DFT results

Formula & Case & Method & Remark & Shortest Ti-Ti distance from the solute [Å] & Shortest Ti-Si distance from the solute [Å] & Shortest Ti-Mo distance from the solute [Å] & Bader charge of the Ti solute [e] & Hirshfeld magnetic moment of the Ti solute [μB] & Voronoi volume of the Ti solute [Å³] \\
\hline
Ti substituting for Mo at the coincidence interface of tetragonal MoSi2(110) with Ti-terminated TiN(111) & most favorable segregation site, 1 solute per 0.71 nm², supercell with 4:9 surface cells, rotation angle 0.1°, in-plane strains in TiN of 0.9% and 0.6% & r2SCAN meta-GGA & an idealized interface, with no sites tried inside the TiN; may not be fully relaxed & 2.52 & 2.58 & 3.24 & 1.04 & 0.35 & 14.6 \\